According to DFT (LDA), O18Se5Te3 [R3, rhombohedral] (remark: doubtful: it includes the strain energy of another functional's geometry) has an E_mix (ref. Te4O9 and Se4O9, both R-3) of 38.25 meV per atom.